Calculated properties

* BOC(CH3)(CHC(CH3)(O))_ad → acac_ad + B_ad on ruthenium (10-15), acac: acetylacetonate: r2SCAN+rVV10//rev-vdW-DF2 (remark: the same calculation in rev-vdW-DF2 missed its lab check) intrinsic activation energy of the surface step, from the adsorbed reactant 0.81 eV